Calculated properties

When a (100)-oriented monoclinic BiNa$_2$O$_4$Sb surface in C2 (5.9 Å film) is calculated with DFT-PBE, the computed band gap E$_g$ is 2.09 eV.